CuSr$_{2}$LiO$_{4}$ [P4/mmm] was studied in r2SCAN (remark: doubtful: two programs disagree under PBEsol), where its computed band gap equals 0.59 eV.
Within r2SCAN, WYF$_{6}$ [Fm$\bar{3}$m] is found to have a density of 4.302 g/cm³, a mean distance to the nearest neighbour of 2.052 Å, a lattice constant a of 8.421 Å and a mean distance from the Y site to its 6 nearest neighbours of 2.176 Å.
InRbCs$_{2}$F$_{4}$ [P2/m] was studied in PBEsol, where its lowest optical phonon at the zone centre (negative if imaginary) equals -81.69 cm⁻¹, its mean electronic relative permittivity equals 2.877 and its long-wavelength refractive index (mean over directions) equals 1.696.
AgNiIrBa [R3m] was studied in r2SCAN, where its volume equals 22.5 Å³ per atom.